DFT results

At the LDA level, Ti3Cr2C2N3 (space group I4mm) (at 8 GPa) shows a magnetic moment of 0.26 μ_B/atom.

According to PBEsol, Mn3FeAl4 (space group P4/mmm, No. 123) (uniaxial ε_[001] = -4.5%, ε_⊥ = 0) has a magnetic moment of 0.76 μ_B/atom.

At the HSE06 level, MnGeF4 (space group R-3m, No. 166) shows a magnetic moment of 0.83 μ_B/atom.

At the HSE12 level, iron(III) phosphate (FePO4) (space group I41/a, No. 88) (under an applied pressure of 6 GPa) shows a magnetic moment of 0.83 μ_B/atom.

At the PBEsol level, CsLiFeS2 (space group Cmme, No. 67) (magnetic ordering: 120° spiral) shows a magnetic moment of 0.00 μ_B/atom.

At the mTASK level, Fe2PtCo3Ir2 (space group Pmmm, No. 47) shows a magnetic moment of 1.82 μ_B/atom.

When Mn3Ga (cubic D0_3, Fm-3m) is measured, the saturation moment per atom is 0.133 μB (film, 300 K, on V-buffered MgO, possible atomic disorder). At the HSE06 level, cubic Mn3Ga (space group Fm-3m, No. 225) shows a magnetic moment of 1.01 μ_B/atom.

According to HSE06, OsS2I12 (space group C2/m, No. 12) has a magnetic moment of 0.13 μ_B/atom.